{"compound": "zirconium copper silicide Zr3Cu4Si2", "space_group": "P-62m", "system": "start: r²SCAN", "method": "G0W0@r²SCAN", "Z(E_F) from r2SCAN-based G0W0": 0.71, "G0W0 band narrowing at the Fermi level (r2SCAN starting point) [%]": 2, "occupied quasiparticle bandwidth from one-shot GW on r2SCAN [eV]": 7.19}
{"compound": "Sr6HfO8", "space_group": "Fm-3m", "method": "DD-RSH-CAM with spin-orbit coupling", "calculated energy gap [eV]": 6.74}
{"compound": "zirconium tin carbide Zr3SnC", "space_group": "Cmcm", "method": "DFT-r2SCAN", "ΔH_f [eV/atom]": -0.79}
{"compound": "Y3CuGeSe7", "space_group": "P63", "method": "r²SCAN+rVV10", "shear modulus G [GPa]": 29, "Young's modulus (Y) [GPa]": 76}